- MgBeGe2As4 in I-42m: DFT-HSE06 lattice thermal conductivity in its best direction at 300 K by the Boltzmann equation in HSE06 27.01 W/(m K)
- Ca3MoO6 in R-3: r2SCANh static dielectric constant 16
- orthorhombic magnesium germanium nitride: a photodiode's simulation (drift-diffusion, with HSE06's gap and AMSET on r2SCAN's bands) (remark: for evenly absorbed light, since the calculation absorbs none) photodiode bandwidth 5.44 GHz, saturation current density 748.2 A/cm²
- barium boride in Pm-3m: DFT-r2SCAN (remark: only rough, in a semimetal) ratio of the second-greatest to the greatest of the three principal plasma energies 1